Within r2SCAN+U, monoclinic Li3CuFe2O6 (space group #12) is found to have a maximum on-site magnetic moment of 3.98 μB, a magnetization of 0.00 T and a min(E_non-FM) − EFM of -6 meV per magnetic atom.
In experiments on VB2 (P6/mmm), the Young's modulus is 510 GPa. hexagonal vanadium diboride was studied in DFT-r2SCAN, where its shear modulus equals 256.3 GPa and its elastic modulus (E) equals 597 GPa.